DFT results

Compound & Symmetry & Method & LTC in the direction of easiest heat flow at room temperature from the phonon Boltzmann equation at the r2SCAN level [W/m-K] \\
\hline
Y₃ONS₂ & C2/m & r2SCAN meta-GGA & 11.07 \\
LiAgIn₂Te₄ & P222₁ & r2SCAN meta-GGA & 2.27 \\